Calculated properties

formula  space group  case  theory  remark  result
TiSn2Pt2Se10  -  sheet  HSE12  -  calculated maximum gap around the Fermi energy 1.151 eV; calculated highest occupied to lowest unoccupied eigenvalue gap 1.151 eV
ZrTaC  -  thin (110)-oriented layer, roughly 9 angstroms thick, using the ordered phase's crystallographic axes, outermost carbon atoms replaced by silicon  r2SCAN  -  electronic density of states near the Fermi level (within about 0.2 eV) 0.721 states/eV per atom
Sc2C  R-3m  -  PBEsol  -  electronic density of states near the Fermi level (within about 0.4 eV) 0.759 states/eV per atom
PtPd8Sn2  -  (001) film, about 12 Å thick (on the ordered crystal's own axes), with Au for the outermost Pd  PBEsol  -  calculated energy gap 0.0 eV
BeHgS2  I-42d  -  r2SCAN+D3(BJ)  doubtful: it includes the strain energy of another functional's geometry  formation energy from the elements -0.7 eV atom⁻¹
ZnAl3 (010)  C2/m  7.0-Å-thick slab  LDA  -  electronic density of states near the Fermi level (within about 0.2 eV) 0.407 states/eV per atom
Nb5Mn (110)  P4/mmm  9.0-Å-thick slab  PBEsol  -  surface energy per unit area 2.4 J/m^2
Ga3Se2S  P3m1  Te substituting for Se (site 4 of 4), 1 in 12  r2SCAN+D3(BJ)  -  a-axis lattice constant 3.715 Å; c 23.93 Å; mean dopant-site bond length (CN = 3) 2.606 Å; change in average atomic volume 1.425 %